Simulation summary

Ag2IF·H2O [P2_1], free holes by r2SCAN + SOC → Seebeck coefficient S at T = 600 K and doping concentration 1e+18 cm⁻³ 631 μV K⁻¹, Seebeck coefficient S at T = 600 K and doping concentration 1e+19 cm⁻³ 433 μV K⁻¹, Seebeck coefficient S at T = 600 K and doping concentration 1e+20 cm⁻³ 241 μV K⁻¹, Seebeck coefficient S at T = 600 K and doping concentration 1e+21 cm⁻³ 80 μV K⁻¹
Ca3Ga4O9 [Cmm2], electrons by r2SCAN + SOC → Seebeck coefficient S at T = 600 K and doping concentration 1e+18 cm⁻³ -460 μV K⁻¹, Seebeck coefficient S at T = 600 K and doping concentration 1e+19 cm⁻³ -266 μV K⁻¹, Seebeck coefficient S at T = 600 K and doping concentration 1e+20 cm⁻³ -102 μV K⁻¹
GeRuS [Pmn2_1], mobile electrons by r2SCAN + SOC (remark: The undoped crystal's own electrons and holes change the coefficient by 10 μV/K or more up to 10¹⁸ per cm³ at 600 K and up to 10¹⁹ at 900 K, and the second set's often at heavier doping and lower temperature too. Those values hang on the gap, and on giving electrons and holes the same relaxation time. r2SCAN usually makes a gap too narrow. HSE06 gives these bands a gap of 1.34 eV) → Seebeck coefficient S at T = 600 K and doping concentration 1e+18 cm⁻³ -634 μV K⁻¹, Seebeck coefficient S at T = 600 K and doping concentration 1e+19 cm⁻³ -503 μV K⁻¹, Seebeck coefficient S at T = 600 K and doping concentration 1e+20 cm⁻³ -311 μV K⁻¹, Seebeck coefficient S at T = 600 K and doping concentration 1e+21 cm⁻³ -144 μV K⁻¹
AgNb3O8 [Ibam], mobile electrons by HSE06 + SOC → Seebeck coefficient S at T = 600 K and doping concentration 1e+18 cm⁻³ -684 μV K⁻¹, Seebeck coefficient S at T = 600 K and doping concentration 1e+19 cm⁻³ -486 μV K⁻¹, Seebeck coefficient S at T = 600 K and doping concentration 1e+20 cm⁻³ -289 μV K⁻¹, Seebeck coefficient S at T = 600 K and doping concentration 1e+21 cm⁻³ -107 μV K⁻¹